DFT results

* Ir2Co5 (space group R-3m), +0.75% biaxial strain in the (0001) plane: r²SCAN net magnetic moment μ 1.53 μB per atom